Crystal	Symmetry	Method	E_form [eV atom⁻¹]
Li2CrTi2S6	C2/m	r2SCAN	-1.47
Pd12Au3Al	P4/mmm	r2SCAN	-0.20